Simulation summary

Q: What does r2SCAN meta-GGA give for the (11-20) face of Sr-Ni-Al compound SrNiAl2 in R3m, rhombohedral (d_slab = 8.4 Å)?
A: The mean nearest-neighbour distance is 2.551 Å, the film thickness t from the outermost nuclear positions is 7.193 Å and the shortest interatomic contact is 2.361 Å.

Task: estimate the DFT (PBEsol) result for a (111) film of Cr2Pt6B (about 14 Å thick (on the ordered crystal's own axes), with V for the outermost Cr).
Answer: mean nearest-neighbour distance 2.224 Å, height difference Δz between the highest and lowest atoms 11.63 Å and distance from a substituted site to the nearest host atom in the film 2.699 Å

Task: estimate the r2SCAN+D3(BJ) result for a two-dimensional crystal of hafnium tantalum selenide HfTaSe in P4/nmm, tetragonal (1 monolayer).
Answer: mean nearest-neighbour distance 2.753 Å, height difference Δz between the highest and lowest atoms 7.185 Å and a 3.474 Å

Task: estimate the HSE06 hybrid DFT result for the (010) face of magnesium hafnium titanium nitride Mg3HfTi2N6 in C2/m, monoclinic (d_slab = 13.8 Å).
Answer: mean nearest-neighbour distance 2.045 Å, film thickness t from the outermost nuclear positions 12.29 Å and shortest interatomic contact 1.936 Å

Task: estimate the r2SCAN meta-GGA result for the (010) face of Au-Al compound AuAl in Pnma, orthorhombic (d_slab = 7.0 Å).
Answer: mean nearest-neighbour distance 2.523 Å, film thickness t from the outermost nuclear positions 5.052 Å and shortest interatomic contact 2.509 Å

Task: estimate the DFT (PBEsol) result for a (110) slab of Sc-Ru-Bi compound ScRu2Bi (~9 Å thick, outermost Ru replaced by Os).
Answer: mean nearest-neighbour distance 2.683 Å, height difference Δz between the highest and lowest atoms 7.687 Å and distance from a substituted site to the nearest host atom in the film 2.592 Å

Task: estimate the r2SCAN meta-GGA result for the (101) face of Ag-Cu compound Ag3Cu in P4/nmm, tetragonal (d_slab = 8.4 Å).
Answer: mean nearest-neighbour distance 2.683 Å, film thickness t from the outermost nuclear positions 7.651 Å and shortest interatomic contact 2.404 Å

Q: What does DFT (PBEsol) give for the RuNdAsO(100) surface in P4/nmm, tetragonal (d_slab = 4.0 Å)?
A: The mean nearest-neighbour distance is 2.266 Å, the film thickness t from the outermost nuclear positions is 2.724 Å and the shortest interatomic contact is 2.186 Å.

Task: estimate the DFT (PBEsol) result for the MnTl2GeCl6(10-10) surface in R-3, rhombohedral (d_slab = 8.3 Å) (remark: not the ground state).
Answer: mean nearest-neighbour distance 2.480 Å, film thickness t from the outermost nuclear positions 9.002 Å and shortest interatomic contact 2.277 Å

Q: What does DFT (PBEsol) give for the (0001) face of Mn-Co compound MnCo3 in R-3m, rhombohedral (d_slab = 3.9 Å)?
A: The mean nearest-neighbour distance is 2.378 Å, the film thickness t from the outermost nuclear positions is 2.688 Å and the shortest interatomic contact is 2.344 Å.

Task: estimate the r2SCAN meta-GGA result for the (101) face of yttrium scandium tin oxide Y2Sc4Sn3O2 in I4/mmm, tetragonal (d_slab = 4.3 Å).
Answer: mean nearest-neighbour distance 2.402 Å, film thickness t from the outermost nuclear positions 3.195 Å and shortest interatomic contact 2.134 Å

Q: What does r2SCAN meta-GGA give for the (100) surface of CaTi2Ir2 in I4/mmm (4.2 Å film)?
A: The mean nearest-neighbour distance is 2.463 Å, the film thickness t from the outermost nuclear positions is 2.492 Å and the shortest interatomic contact is 2.326 Å.

Task: estimate the DFT (PBEsol) result for a (101) film of CaCu4Zn2 (about 8 Å thick (on the ordered crystal's own axes), with Ag for the outermost Cu).
Answer: mean nearest-neighbour distance 2.519 Å, height difference Δz between the highest and lowest atoms 6.750 Å and distance from a substituted site to the nearest host atom in the film 2.546 Å

Q: What does HSE06 hybrid DFT give for the rock-salt SrS(110) surface in Fm-3m, cubic (d_slab = 6.3 Å)?
A: The mean nearest-neighbour distance is 2.956 Å, the film thickness t from the outermost nuclear positions is 4.186 Å and the shortest interatomic contact is 2.923 Å.

Q: What does r2SCAN meta-GGA give for the (11-20) face of Ir-Cu-Al compound Ir2Cu3Al3 in P3m1, trigonal (d_slab = 10.4 Å)?
A: The mean nearest-neighbour distance is 2.454 Å, the film thickness t from the outermost nuclear positions is 8.403 Å and the shortest interatomic contact is 2.367 Å.

Q: What does r2SCAN meta-GGA give for the (101) face of Mg-Sc-Ni compound MgScNi in P4/mmm, tetragonal (d_slab = 9.1 Å)?
A: The mean nearest-neighbour distance is 2.625 Å, the film thickness t from the outermost nuclear positions is 7.774 Å and the shortest interatomic contact is 2.421 Å.

Q: What does HSE06 hybrid DFT give for the TlLaSSe(11-20) surface in R3m, rhombohedral (d_slab = 6.4 Å)?
A: The mean nearest-neighbour distance is 2.808 Å, the film thickness t from the outermost nuclear positions is 4.499 Å and the shortest interatomic contact is 2.661 Å.

Task: estimate the r2SCAN meta-GGA result for the (110) face of Mn-Pd-In compound MnPd2In in Fm-3m, cubic (d_slab = 4.5 Å).
Answer: mean nearest-neighbour distance 2.664 Å, film thickness t from the outermost nuclear positions 2.663 Å and shortest interatomic contact 2.625 Å

Q: What does HSE06 hybrid DFT give for the (11-20) surface of InAlBP3 in P3m1 (3.7 Å film)?
A: The mean nearest-neighbour distance is 2.128 Å, the film thickness t from the outermost nuclear positions is 2.810 Å and the shortest interatomic contact is 1.866 Å.

Q: What does DFT (PBEsol) give for the (110) surface of MnAu2Ga in Fm-3m (6.7 Å film)?
A: The mean nearest-neighbour distance is 2.726 Å, the film thickness t from the outermost nuclear positions is 4.691 Å and the shortest interatomic contact is 2.713 Å.

Task: estimate the DFT (PBEsol) result for the (100) face of uranium copper antimonide UCuSb2 in P4/nmm, tetragonal (d_slab = 4.3 Å).
Answer: mean nearest-neighbour distance 2.707 Å, film thickness t from the outermost nuclear positions 3.005 Å and shortest interatomic contact 2.588 Å

Task: estimate the r2SCAN meta-GGA result for the (100) face of Ca-Pt-Cu-Ga compound CaPtCuGa2 in I-4m2, tetragonal (d_slab = 6.2 Å).
Answer: mean nearest-neighbour distance 2.550 Å, film thickness t from the outermost nuclear positions 4.914 Å and shortest interatomic contact 2.393 Å

Task: estimate the r2SCAN meta-GGA result for the (11-20) face of yttrium scandium aluminum oxide Y2ScAlO6 in R-3, rhombohedral (d_slab = 5.5 Å).
Answer: mean nearest-neighbour distance 1.944 Å, film thickness t from the outermost nuclear positions 4.526 Å and shortest interatomic contact 1.821 Å

Task: estimate the r2SCAN meta-GGA result for the (010) face of Ca-Cu-Ga compound Ca2Cu2Ga in C2/c, monoclinic (d_slab = 8.3 Å).
Answer: mean nearest-neighbour distance 2.636 Å, film thickness t from the outermost nuclear positions 7.179 Å and shortest interatomic contact 2.358 Å